Calculated properties

## titanium aluminum carbide 312 MAX phase, under biaxial strain of +0.5% in the (0001) plane
GGA-PBEsol results
volume: 12.5 Å³ per atom

## SbPF10 [P-1, triclinic], constrained to the BiPF10 lattice
PBE+D3 results
theoretical band-gap energy: 4.04 eV

## demicheleite-(Cl) (bismuth sulfide chloride) [Pnma, orthorhombic]
PBE+D3(BJ) results
static dielectric constant κ: 34.6

## TiWSe2 [P-3m1, trigonal]
GGA-PBEsol results
theoretical band-gap energy: 0.00 eV